DFT results

Pb7S6Se [C2/m], +1% uniaxial strain along [001]
functional: DFT-PBEsol
E_strain: 0.432 meV per atom
longitudinal stress in uniaxial tension (+) or compression (−): 0.535 GPa

AgFeGa4Se8 [C2]
functional: PET-OMat-S (machine-learned potential)
lowest Γ-point phonon frequency excluding acoustic modes (imaginary reported as negative): 41.68 cm-1

NaInTe2 [I4/mcm], at 0.5 GPa
functional: HSE06@PBE
theoretical band gap E_g: 1.28 eV

RhCu [Cm]
functional: PET-OMat-S (machine-learned potential)
volume: 13.2 A^3/atom

LaAg2 [Imma]
functional: DFT-PBEsol
volume: 23.2 A^3/atom

Cd3SeTe2 [Imm2], -0.75% biaxial strain in the (010) plane
functional: r2SCAN+rVV10
volume: 32.3 A^3/atom

SrTiO3 (strontium titanate) [Amm2], -0.8% uniaxial strain along [100]
functional: DFT-r2SCAN
E_strain: 0.681 meV per atom
longitudinal stress in uniaxial tension (+) or compression (−): -2.277 GPa

SrV2O6 (strontium metavanadate) [Fm-3m], on the lattice of CaV2O6
functional: DFT-r2SCAN
theoretical direct band gap: 0.202 eV